Formula	Space group	Functional	Remark	net magnetic moment μ [μB per atom]
CrB2O4F2	Cm	r2SCAN+rVV10	the magnetic order is undecided	0.00
B-type samarium sesquioxide	-	DFT (PBEsol)	4f moments left out	0.00
(NH$_{4}$)$_{2}$Se$_{4}$	C2	r2SCAN+rVV10	-	0.00
SrNi$_{3}$Cu$_{2}$Si$_{3}$	Cmcm	r2SCAN meta-GGA	-	0.00
Cu11O6	C2/m	r2SCAN meta-GGA	the magnetic order is undecided	0.03
NaSnP	P6$_{3}$mc	HSEsol	-	0.00
Ac$_{2}$NiFeO$_{6}$	I4/m	r2SCAN+U	-	0.60
Co$_{4}$GeSi$_{3}$	R3	r2SCAN meta-GGA	-	0.00
IrTeBr	F-43m	optB86b-vdW	-	0.00
PbAuI$_{7}$	C2/c	DFT (PBE)	-	0.00
rhombohedral NdRbTe2	R-3m	DFT (PBE)	4f moments left out	0.00
Gd$_{2}$RhAl$_{3}$	P6$_{3}$/mmc	DFT (PBE)	-	2.43